Calculated properties

According to G0W0@ωB97X-D3(BJ)//ωB97X-D3(BJ), gaseous CoCp(thf) (name: (cyclopentadienyl)(tetrahydrofuran)cobalt) (remark: not checked against measurements) has an electron binding energy of occupied level 31, numbered downward from the highest with degenerate levels taken together of 32.8 eV.